DFT results

Co3PtNi2 [No. 141] / GGA-PBEsol / net moment: 1.1 μB/atom
HgZn5S4Te2 [No. 146] / GGA-PBEsol / bulk modulus: 64 GPa
PrCuAl3 [No. 107] / GGA-PBEsol / density of states within about 0.2 eV of the Fermi level: 1.817 states/eV per atom / spin polarisation near the Fermi level: 82.32 % / largest spin moment on one atom: 2.014 μB
SnPbGe4Si10 [No. 38], under biaxial strain of +1.5% in the (010) plane / GGA-PBEsol / volume: 23 Å³/atom